CaMg2Co9 (space group R-3m, No. 166) by r²SCAN → elastic shear modulus 49.7 GPa, elastic modulus 131 GPa, Poisson's ratio (μ) 0.32, calculated density 6.32 g/cc, incompressibility K 117 GPa, universal anisotropy index A^U 0.72